Simulation summary

We ran PBEsol on Sr₃P₂(101̄0) (P3̄m1) (13.2 Å film) and found that its surface energy per unit area is 1.1 J m-2.
When a Te-for-Se substitution in TiSnS₃Se (Imm2) (1 in 6) is calculated with r²SCAN, the density of electronic states g(E) within roughly 0.4 eV on either side of the Fermi level is 0.158 states/eV per atom.
We ran PBEsol on NiFe₂Se₄ (C2/m) and found that its minimum nearest-neighbour distance is 2.301 Å.
We ran PBEsol+DMFT on PdAgF₄(100) (C2/m) (3.6 Å film) and found that its largest paramagnetic-state d-shell local moment at long times is 1.589 μB and its largest instantaneous d-shell magnetic moment is 1.718 μB.
We ran r²SCAN on a neutral C vacancy (next to 3 Ti and 3 W) in Ti2WTa2C5 (R3m) (40-atom cell) and found that its average nearest-neighbor outward relaxation at the defect site is 0.073 Å and its greatest distance moved by any host atom is 0.075 Å.
We ran MACE-MPA-0+D3(BJ) (machine-learned potential) on a sheet of ScAgP₂Se₆ (P3̄1c) (3 layers) and found that its cleavage energy is 0.4 J m-2.
We ran r²SCAN on a (001) film of TaRh (about 11 Å thick ({0001} on the underlying hexagonal axes), with Co for the outermost Rh) (remark: doubtful: this method may have relaxed the cell to another structure than the given one) and found that its WF is 4.3 eV.
We ran PBEsol on Ta₅Mo₄Co (P4/mmm) and found that its density of electronic states g(E) within roughly 0.2 eV on either side of the Fermi level is 0.700 states/eV per atom, its Voigt–Reuss–Hill shear modulus is 82.65 GPa, its E_Hill is 222.8 GPa, its elastic stiffness constant C11 is 405.1 GPa, its elastic stiffness constant C12 is 170.2 GPa and its elastic stiffness constant C13 is 161.3 GPa.